crystal; system; theory; distance from F to Al (the 2 nearest Al among the neighbors of F and of its starting site) [Å]; stretching force constant between F and Al (the 2 nearest Al among the neighbors of F and of its starting site) [eV/Å²]; distance from F to Al (the 3rd to 4th nearest Al among the neighbors of F and of its starting site) [Å]; stretching force constant between F and Al (the 3rd to 4th nearest Al among the neighbors of F and of its starting site) [eV/Å²]
cubic AlAs; substitutional fluorine on the arsenic site, charge +2, F relaxed off the site; DFT-HSE06; 1.92; 2.0; 3.68; -0.3